According to DD-RSH-CAM, Cu on Ge's site in cristobalite-like GeSe2 [I-42d] (remark: a charge may not be stable; this method missed its lab check) has a highest thermodynamically stable charge state of 3 e.

At the HSE06 on r²SCAN geometries level, an ordered alloy with Sn on 1 of 16 Ge sites in Ge [Fd-3m] (neutral Ge15Sn cell of symmetry R3m, in tension along [111], other stresses relaxed) (remark: not checked against measurements; a rough estimate, from a coarse k-mesh; earlier instabilities weren't tested) shows an ideal tensile strength (ITS) estimate at the critical strain from r2SCAN of 13.9 GPa.

According to HSE, interstitial H in the near-interface region of the HfO2/In-terminated InAs(001) system (1.3 Å into the InAs from interface 1, the upper cation-terminated (001) face of InAs against HfO2, bonded to 1 O at charge +1, bonded to 1 O at charge -1) (remark: one site in one model; its depth differs with its charge) has a total spin magnetic moment (q = +1) of 0.00 μB, a shortest bond length of the H atom, to O, charge state +1 of 0.961 Å and a net atomic charge on the H atom from IAO population analysis, charge state +1 of 0.38 e.

According to GGA-PBEsol, hexagonal TiSi2 [P6222, hexagonal] (C40 structure, in tension along [10-10], other stresses relaxed) (remark: not checked against measurements) has an engineering tensile strain at peak stress of 15 %.